thermal atomic layer deposition of iridium on Ir(100) from Ir(hfac)(CO)<sub>2</sub> followed by O<sub>3</sub> and then H<sub>2</sub>, doses: 10 Pa for 2 s then 100 Pa for 10 s then 100 Pa for 10 s, with 5 s purges, hfac: hexafluoroacetylacetonate
functional: a mean-field microkinetic model on optB88-vdW//rev-vdW-DF2 (worse than guessing on published processes)
remark: this model missed its lab check; the model has no sink for the precursor's carbon, so any that stays limits growth; self-limited growth
net Ir growth per cycle at 100 °C: 0.47 atoms/nm²
net Ir growth per cycle at 300 °C: 2.4 atoms/nm²